| Formula | Symmetry | Method | Remark | Enthalpy of formation [eV atom⁻¹] |
|---|---|---|---|---|
| C8H18N2Se4 | C2/m | SevenNet-l3i5+D3(BJ) (machine-learned potential) | doubtful: it relaxed to a cell whose proportions differ from the given one's by over 8% | -0.09 |